Calculated properties

Formula & Space group & Theory & Result \\
\hline
Eu2NaO6Sb & R3 & r2SCAN & largest atomic moment 6.02 μB; magnetisation 1.01 T; lead of parallel spins over the best other order 4 meV per magnetic atom \\
LaGd4N5 & R-3m & r2SCAN & largest atomic moment 6.93 μB; magnetisation 2.04 T; size of the spin polarisation at Fermi level 100 %; lead of parallel spins over the best other order 1 meV per magnetic atom \\